Computed values

CuAl2O4 spinel, point defect Nb_Al, 1 in every 8 substituted
functional: v2-sregTM
D(E) averaged from about 0.4 eV below to about 0.4 eV above EF: 0.339 states/eV per atom
spin polarization near EF: -78.88 %
cell spin magnetic moment: 2.009 Bohr magnetons
maximum atom-resolved spin moment: 0.451 Bohr magnetons

La4AsTe3 [I4/mmm], point defect Cl_Te (site 1 of 2), 8.33% Cl doping
functional: r2SCAN+rVV10+SOC
D(E) averaged from about 0.4 eV below to about 0.4 eV above EF: 0.544 states/eV per atom